With r²SCAN+rVV10, we obtain for BiP [C2/m, monoclinic] a V/N of 28 A^3/atom.